First-principles data

Crystal	Symmetry	Case	Functional	Remark	Result	observed
Te₄V	-	nanosheet	r²SCAN	-	cell parameter a 6.300 angstrom; thickness d from the bottommost to the topmost atom 3.317 angstrom	-
Al₅LaRh	#123	Hg substitutional on Al (3-fold site), 1-in-20 replacement	r²SCAN	-	cell parameter a 4.380 angstrom; unit cell dimension c 7.152 angstrom; mean dopant–neighbour distance over the 3 closest atoms 2.759 angstrom; volume change per atom 1.479 %	-
CuGe₄Ir₃Sr₂	#21	-	r²SCAN	-	cell parameter a 6.095 angstrom; lattice parameter b 6.140 angstrom; unit cell dimension c 10.10 angstrom	-
MnN (manganese mononitride)	#225	Br substitutional on N, 1-in-16 replacement	GGA-PBEsol	not the ground state	cell parameter a 4.126 angstrom; mean dopant–neighbour distance over the 6 closest atoms 2.325 angstrom; volume change per atom 6.588 %	-
GeSi₂Ti₆	#157	Mg substitutional on Ti (11-fold site), 1-in-18 replacement	r²SCAN	-	cell parameter a 6.919 angstrom; unit cell dimension c 3.488 angstrom; mean dopant–neighbour distance over the 11 closest atoms 2.895 angstrom; volume change per atom 1.079 %	-
S₃SeSn₂	#8	-	r2SCAN+D3(BJ)	-	cell parameter a 13.66 angstrom; lattice parameter b 3.702 angstrom; unit cell dimension c 6.404 angstrom; mass per unit volume 4.788 g cm⁻³; average nearest-neighbor distance 2.592 angstrom; conventional unit-cell parameter β 117.9 degrees	-
orthorhombic copper germanium selenide	-	-	r²SCAN	-	cell parameter a 3.985 angstrom; lattice parameter b 11.73 angstrom; unit cell dimension c 5.541 angstrom; mass per unit volume 5.600 g cm⁻³; average nearest-neighbor distance 2.386 angstrom; shortest interatomic distance d_min 2.375 angstrom	a = 5.589, c = 5.485 Å (298 K, on the paper's own axes), density = 5.65 g/cm³
LaPd8Cu4	C2/m	-	r²SCAN	-	cell parameter a 10.21 angstrom; lattice parameter b 8.904 angstrom; unit cell dimension c 4.992 angstrom	-
C₂MoSiTi₂	#186	Al substitutional on Ti (3-fold site), 1-in-16 replacement	r²SCAN	-	cell parameter a 3.067 angstrom; unit cell dimension c 17.44 angstrom; mean dopant–neighbour distance over the 3 closest atoms 2.047 angstrom; volume change per atom -0.035 %	-
AgBa₂F₂LiTe₂	#115	-	HSE06	-	cell parameter a 4.520 angstrom; unit cell dimension c 9.778 angstrom; mass per unit volume 5.675 g cm⁻³; average nearest-neighbor distance 2.761 angstrom; average distance from Ag to its 8 nearest neighbors 3.022 angstrom	-
Ta₂O₅ (tantalum pentoxide)	#59	Pt substitutional on Ta, with 12.5% platinum	r²SCAN	-	cell parameter a 3.860 angstrom; lattice parameter b 12.93 angstrom; unit cell dimension c 3.843 angstrom; mean dopant–neighbour distance over the 6 closest atoms 1.960 angstrom; volume change per atom -0.808 %	-
PtIn2	Fm-3m	Au substituting for In, 1 in 16	r²SCAN	-	cell parameter a 6.390 angstrom; mean dopant–neighbour distance over the 4 closest atoms 2.809 angstrom; volume change per atom -0.639 %	-